First-principles data

Calculations on tetragonal ordered Ga0.25Al0.75N (No. 115) (20 GPa) with PBEsol yield an average volume per atom of 10 Å³/atom.
With PBE, we obtain for HfZr4C2N3 (Cm) (-1.6% biaxial strain in the (001) plane) a distance from carbon to the furthest atom in its first coordination sphere of 2.330 Å and a lattice strain Δd/d0 of the (001) planes of 0.867 %.
With PET-OMAD-S (machine-learned potential), we obtain for rhombohedral InAuTeSe (No. 160) (remark: without LO-TO splitting) a highest optical phonon frequency at Γ of 142 cm-1.
With HSE06@PBE, we obtain for vacancy-ordered double perovskite Rb2SnBr6 (Fm-3m) (-2.25% biaxial strain in the (001) plane) a theoretical smallest direct gap of 2.124 eV.
With PBE, we obtain for tetragonal InMn2NaTe4 (No. 121) (+4.5% uniaxial deformation along [110]) a cell length a of 6.766 Å, a lattice parameter c of 12.23 Å, a calculated density of 4.501 g/cm3, a mean NN distance of 2.790 Å, a minimum first-shell coordination distance d_min of Na of 3.060 Å and a distance from sodium to the furthest atom in its first coordination sphere of 3.063 Å.
With MACE-MPA-0 (machine-learned potential), we obtain for trigonal YLaO3 (No. 156) an average volume per atom of 15 Å³/atom.
With PBE+D3(BJ), we obtain for rhombohedral ordered In0.4Ga0.2Al0.4N (No. 160) (remark: doubtful: it includes the strain energy of another functional's geometry) a formation energy of -0.7 eV atom⁻¹.
With rev-vdW-DF2, we obtain for monoclinic BiMnTe3 (No. 12) a cell length a of 7.327 Å, a unit-cell edge length b of 12.53 Å, a lattice parameter c of 6.830 Å, a calculated density of 7.179 g/cm3, a mean NN distance of 2.759 Å and an angle β between the conventional lattice vectors a and c of 107.3 deg.
With PBE, we obtain for trigonal HfTaSi (No. 153) a N(E) within ~0.2 eV of EF of 0.697 states/eV per atom.
With PBEsol, we obtain for monoclinic Ge3Hf3N8 (No. 6) (remark: doubtful) a directional harmonic mean hole mass ⟨1/mh*⟩⁻¹ of 2.440 m_0.
With PBEsol, we obtain for rhombohedral W2NbTa2C5 (No. 166) a cell length a of 3.112 Å, a lattice parameter c of 38.17 Å, a calculated density of 13.74 g/cm3, a mean NN distance of 2.188 Å, a minimum first-shell coordination distance d_min of Nb of 2.228 Å and a distance from niobium to the furthest atom in its first coordination sphere of 2.228 Å.
Calculations on hcp Al (hcp (A3) input geometry) with PBE yield a N(E) within ~0.2 eV of EF of 0.430 states/eV per atom, a G_VRH of 19.93 GPa, a Hill Young's modulus EH of 54.93 GPa and a ΔE vs. FCC of 32.07 meV/atom. Experimentally, Al (Fm-3m) has a shear modulus of 24.5 GPa (commercial purity, 99.0% Al). Experimentally, Al (fcc, Fm-3m) has a Young's modulus of 70 GPa.